Simulation summary

* MoV₂N₃ (R32, rhombohedral): RPA@r2SCAN enthalpy of mixing ΔH_mix from the P6̄m2 end members MoN and VN -39.62 meV/atom